Computed values

| crystal | case | theory | remark | average length of the stretching bonds [Å] |
|---|---|---|---|---|
| α-cristobalite SiO₂(101) surface with 4.9 single silanol groups per nm² | band of the symmetric C-H stretch of CH2 bonded to C and N (the higher in wavenumber of 2 such; one mode per cell) at the reacting site after the step O-H* + Hf(NEtMe)4 → O-Hf(NEtMe)3* + HNEtMe, A_cell = 1.6 nm² | rev-vdW-DF2 | the product may have lower forms | 1.110 |